Computed values

1. gas-phase electron-impact dissociative ionization AsHBr₂ + e⁻ → Br⁺ + AsHBr + 2e⁻: ωB97M-V//ωB97X-D3(BJ) (remark: not checked against measurements) thermodynamic threshold (T = 0 K) 14.20 eV
2. a vacancy of Hf in free-standing monolayer 1T-HfSe2: rev-vdW-DF2 (remark: the same atoms are lower as another defect; such values missed their lab check) (2+/0) defect level above the top of the valence band -0.56 eV, (2+/0) defect level below the bottom of the conduction band 1.13 eV, charge-state transition energy E(+2/0) on the absolute vacuum scale -6.25 eV
3. cubic titanium nitride (Fm3̄m, cubic), under [110] uniaxial compressive stress: r²SCAN (remark: past the first instability in r2SCAN) strain perpendicular to both the compression axis and [001] at 20% axial shortening 11.7 %, strain perpendicular to both the compression axis and [001] at 22% axial shortening 13.4 %, strain perpendicular to both the compression axis and [001] at 23% axial shortening 14.4 %, strain perpendicular to both the compression axis and [001] at 23.5% axial shortening 14.9 %, strain perpendicular to both the compression axis and [001] at 24% axial shortening 15.7 %, strain perpendicular to both the compression axis and [001] at 25.1% axial shortening 16.5 %
4. gaseous CrOCl3, name: trichlorooxochromium: B2GP-PLYP-D3(BJ)//ωB97X-D3(BJ) (remark: not checked against measurements; the double hybrid and the other functionals disagree; spin-contaminated) first vertical ionization energy 7.36 eV, adiabatic IE 7.42 eV
5. amorphous In-Ga-Zn oxide (In:Ga:Zn = 1:3:2), O atom (bonded to 1 In and 2 Ga at 1.84 to 2.15 Å), defect-free, quenched sample 3: r²SCAN (remark: such values missed their lab check; a learned potential made the glass) ¹⁷O quadrupolar coupling constant C_Q 5.20 MHz, EFG asymmetry parameter η 0.66
6. gaseous WCl4(SMe), name: tetrachloro(methanethiolato)tungsten: ωB97M-V//ωB97X-D3(BJ) (remark: not checked against measurements) adiabatic IE 8.43 eV
7. ScAl7N8 (Cm), H on N's site, an ordered alloy, on the 4b site with 3 Al + 1 Sc neighbours at a mean 1.91 Å, with the pure elements as reservoirs: HSE (remark: not checked against measurements) formation energy E_f of the defect with charge -2 for a Fermi level at the top of the valence band 13.54 eV
8. hexagonal aluminum nitride (P6₃mc, hexagonal), (0001) I2 intrinsic stacking fault, εxx = εyy = −2%, with x and y in the plane: LDA on r2SCAN geometries electron potential-energy step across the fault, towards the cation face -0.447 eV
9. Mo(O₂CH)⁺ + O₂CH⁻ channel in the electron-impact ion-pair dissociation of gas-phase Mo(O₂CH)₂: PBE0-D3(BJ)//ωB97X-D3(BJ) (remark: not checked against measurements) thermodynamic threshold (T = 0 K) 8.71 eV
10. Ge(100)-(2×1) with one H on each dimer atom and adsorbed HF, not dissociated, surface concentration 0.78E14 cm-2: r2SCAN+rVV10 shortest intermolecular-type (nonbonded) H···H distance, adsorbed species to surface 1.81 Å, largest F-H bond length change upon adsorption 0.011 Å
11. clean monoclinic HfO₂(1̄11) slab, surface Hf atom (bonded to 6 O, and to C of the adsorbate; 1.4 Å below the adsorbate-free surface's top heavy atom) beside intact adsorbed Ru(EtCp)2, 0.76 nm⁻² coverage: PBEsol ΔSCF on r2SCAN+rVV10 geometries (remark: its lab check passed, but had no case like this; less sure for a transition metal in a compound) ΔEB(Hf 4f7/2) relative to the substrate line 0.04 eV
12. H₂Se adsorbate on the clean (110) surface of molybdenum, not dissociated, surface concentration 0.89E14 cm-2: r2SCAN+rVV10 (remark: at best metastable, as a reacted form is lower in r2SCAN+rVV10) surface distortion energy 0.09 eV, adsorbate distortion energy 0.03 eV, ΔE_int of the deformed adsorbate and slab -1.32 eV, E_ads,nl (nonlocal dispersion part of the adsorption energy) -0.26 eV, ΔZPE_ads 0.05 eV, maximum harmonic frequency of the adsorbate 2139 cm^-1
13. In-Ga-Zn oxide (amorphous, 2:1:1 metal atomic ratio), O atom (bonded to 1 In, 2 Ga and 1 Zn; 2.79 Å from the defect) at an O vacancy holding one H (charge +1; as H on metal; the missing O was bonded to 2 In and 1 Ga; nearest metals In at 2.1 Å, In at 2.4 Å, Zn at 2.6 Å, Ga at 2.7 Å and Zn at 3.1 Å): r²SCAN (remark: such values missed their lab check; a learned potential made the glass) ¹⁷O quadrupolar coupling constant C_Q 3.06 MHz, EFG asymmetry parameter η 0.65
14. breaking of the silicon-silicon bond in Si(OH)₃-SiH₃ (a molecular model of silicon) by the NH₂O⁻ ion in water, 3 additional explicit water molecules, 1 M etchant, associative mechanism: r2SCAN-D4/SMD//B3LYP-D4 (remark: this method missed its lab check; the change with temperature is unreliable; B3LYP-D4 and ωB97M-V disagree, so the saddle may be misplaced) log10 of the Eyring rate constant per bond (s⁻¹) at 80 °C and 1 M etchant 4.9
15. β-Ga2O3 (C2/m) with Ti on 8.33% of the Ga sites (3.2×10²¹ cm⁻³), periodic array of neutral dopants, site beside 6 O, at the undoped r2SCAN lattice, no spin-orbit coupling: r²SCAN (remark: the same calculation in HSE06 missed its lab check; dopant states pin the Fermi level, so the carrier count is an estimate) optical mass for E ∥ a in the rigid-band model of the undoped crystal at matched electron density 0.302 m_e, m_opt,b of the pristine host under rigid-band electron doping to the same carrier concentration 0.302 m_e, optical effective mass perpendicular to the ab plane of the undoped host in the rigid-band approximation at the same electron concentration 0.291 m_e
16. bare (0001)-oriented ruthenium surface, N atom (bonded to 2 C and Zr, and to Ru of the surface; one of 3 alike) of intact adsorbed Zr(NMe2)4, 0.99 nm⁻² coverage: PBEsol ΔSCF on r2SCAN+rVV10 geometries (remark: not checked against measurements) N 1s core-level shift with respect to N bound to 2 C and Zr in gaseous TDMAZ after adding the adsorbate-free surface's work function 0.91 eV
17. AlP (F-43m), Sc on Al's site at the intrinsic stacking fault on (111), charge 0: HSE06 on r2SCAN geometries (VASP) (remark: not checked against measurements) segregation energy at the site closest to the fault plane (negative = bound) -0.079 eV
18. H-capped In₀.₅Ga₀.₅P(001)-2×2, reaction In(CH3)3(g) + H* → In(CH3)2* + CH4(g) (exchange with a surface group; the molecule's C atom bonds to the surface group's H atom, and the rest of the molecule stays on the surface) at a surface P atom, every dimer bearing a single H, lateral cell area of 1.28 nm²: ωB97M-V//r2SCAN+rVV10 (remark: not checked against measurements; one random arrangement of the alloy) activation barrier from the adsorbed state 1.12 eV, apparent activation energy (TS relative to the separated reactants) 0.05 eV, reverse barrier from the adsorbed products 1.53 eV, maximum uphill energy along the full pathway through desorption, from any state to any later one 1.12 eV
19. beta-gallium(III) oxide, pair made of an oxygen vacancy and oxygen-site nitrogen, charge +2, spin 1/2, on the O site with 4 Ga at a mean 2.01 Å and the O site with 3 Ga at a mean 1.87 Å, about C1 symmetry, nucleus: Ga with 4 O at 1.83 to 1.87 Å, 3.33 Å from the atom with the most spin: PBEsol on HSE06 geometries (remark: the isotropic part lacks core polarization) ⁶⁹Ga isotropic hyperfine coupling -10.0 MHz, dipolar hyperfine coupling T(⁶⁹Ga) (A∥ = A_iso + 2T) 0.45 MHz
20. 2H-molybdenum disulphide (P6₃/mmc, hexagonal), pair made of a hydrogen interstitial and molybdenum-site niobium, 2H polytype, at the measured lattice, charge 0, Cs symmetry, local vibrational mode: the highest of 3, mainly a stretch of S-H: RPBE (remark: the structure may be metastable in r2SCAN) wave number within the harmonic approximation 2412 cm^-1
21. amorphous Si₃N₄, surface groups: 4.3 NH₂/nm² + 4.3 NH/nm², reaction N-H* + WOCl4 → N-WOCl3* + HCl, simulation cell cross-section 1.16 nm²: r2SCAN+rVV10 (remark: not checked against measurements; its edge-sharing tetrahedra may be unusually reactive; one patch of a glass that a learned potential made; the slab has a lower form) final-state energy with products adsorbed, relative to reactants at infinite separation -0.68 eV, ΔEr for non-interacting reactants going to non-interacting products -0.37 eV, overall reaction energy, separated reactants to separated products (annealed surface) -0.52 eV, E_des of the gaseous product 0.31 eV
22. the gas-phase ion-pair formation e⁻ + SnH2I2 → SnH2I⁺ + I⁻ + e⁻: B2GP-PLYP-D3(BJ)//ωB97X-D3(BJ) (remark: not checked against measurements) thermodynamic threshold (T = 0 K) 7.27 eV
23. CH₂Br⁻ + F dissociation channel of electron attachment to an isolated CH₂FBr molecule: CCSD(T)//ωB97X-D3(BJ) (remark: not checked against measurements) thermodynamic threshold (T = 0 K) 3.74 eV
24. single K atom on free-standing ML 1H-MoSe₂ with one empty Se column: r2SCAN+rVV10 (remark: this method missed its lab check; the highest hop lies on one face, not in the crossing) penetration transition-state energy vs. free atom 2.14 eV, ΔETS for passing through the sheet (ref. bulk K) 3.06 eV, energy relative to an adatom on the pristine sheet at the transition state for passing through 3.75 eV
25. Ta-substituted β-Ga₂O₃ (C2/m, Ta on Ga sites, Ta/(Ta+Ga) = 4.17 at.%, 1.6×10²¹ cm⁻³), periodically repeated neutral dopants, site with 6 O neighbors, r2SCAN lattice constants of the pristine host, no SOC: TASK on r2SCAN geometries (remark: not checked against measurements; dopant states pin the Fermi level, so the carrier count is an estimate) spin magnetic moment per dopant atom 1.2 Bohr magnetons, local magnetization on Ta 0.92 Bohr magnetons, contribution of Ta's neighbours to the magnetic moment -0.08 Bohr magnetons
26. amorphous Al₂O₃ bearing 7.2 OH groups per square nanometer, surface Al atom (bonded to 5 O, and to F of the adsorbate; 3.5 Å below the adsorbate-free surface's top heavy atom) beside reacted XeF2 (split into Xe (with no bond to the surface) and 2 × F (on Al)), 0.90 nm⁻² coverage: r2SCAN+rVV10 (remark: one small patch, and a learned potential made the glass; the surface is metastable, as it has a lower form; other products may be lower) d_min(Al–O) 1.78 Å, longest Al–O bond length 1.99 Å, d(Al–F_ads) 2.12 Å
27. α-cristobalite SiO2(101) with 4.9 single silanols per nm², O atom (in C2H6GaO3; bonded to 2 O) of the adsorbed product of the step O-GaMe2* + O3 → O-GaMe(CH2-OOOH)* (earlier: GaMe3 binds at O-H and loses Me as CH4), coverage 0.61 per nm²: HSE06 ΔSCF on r2SCAN+rVV10 geometries (remark: its lab check passed, but had no case like this; the product may have lower forms; less sure, as electrons probably drifted into a level that the hole pulls down) O 1s XPS peak position on a binding-energy scale zeroed at the adsorbate-free surface's vacuum level and calibrated with one measured line 540.48 eV, ΔEB(O 1s) relative to the substrate line 2.52 eV
28. Zr5Sb3Se (P63/mcm), r2SCAN structure: HSE06 + Boltzmann transport with a constant relaxation time (remark: the same calculation in r2SCAN missed its lab check on Hall coefficients for a constant mean free path) initial slope dρ_H/dB of the ordinary Hall resistivity for B ∥ a at 295 K (negative if electron-like) -1.24 ×10⁻¹⁰ m³/C, ordinary part of the weak-field Hall coefficient at 295 K for H//c (RH < 0 if electron-like) 12.0 ×10⁻¹⁰ m³/C, ordinary ⟨RH⟩ (295 K, B → 0, orientation average) 3.16 ×10⁻¹⁰ m³/C
29. single Nb atom on suspended single-layer GaS with one V_S in the top face: HSE06+rVV10 on r2SCAN+rVV10 geometries (remark: not checked against measurements; the atom pulls one of the sheet's from its place; a trap on the path costs more to leave; from below, a trap on the path costs more to leave; leaving the opening costs more) Eb(top→bottom) through the sheet, referenced to the landing site 1.93 eV, Ea for penetration of the sheet from below, from the landing site 1.52 eV
30. shorted MIM capacitor with a wurtzite AlN(0001) dielectric and Rh(001) electrodes, 8 cation layers, fcc rhodium pseudomorphic to the film, single ferroelectric domain, abrupt junctions: r2SCAN+rVV10 (remark: not checked against measurements) out-of-plane polarization Pz of the film's central structure, evaluated at zero field with the nonpolar layered hexagonal phase as the reference 135.0 μC cm⁻², electric displacement at the centre of the film 134.8 μC cm⁻², εzz at the film center (relative to bulk at the same in-plane lattice) -0.1 %, average out-of-plane polar off-centering of cations relative to anions in the bulk 0.59 Å
31. decomposition of Al(C₂H₅)₃* to Al(C₂H₅)₂* + C₂H₅* on the (110) face of NiAl terminated by both aluminum and nickel and carrying 12.8 Al adatoms per square nanometer, cell cross-section 0.94 nm^2: rev-vdW-DF2 (remark: this method missed its lab check on clean surfaces' barriers; no saddle, as the path falls straight to the products) energy of the highest point on the proposed path relative to the gas-phase reactant -1.32 eV
32. sulfur substituting for silicon at the (211) twin boundary in C11b MoSi₂, lowest-energy site, one solute atom per 0.85 nm²: r²SCAN smallest S-Si spacing around the S solute 2.26 Å, smallest S-Mo spacing around the S solute 2.51 Å, QTAIM charge of the S solute -1.11 e, V_Voronoi of the S solute 14.1 Å3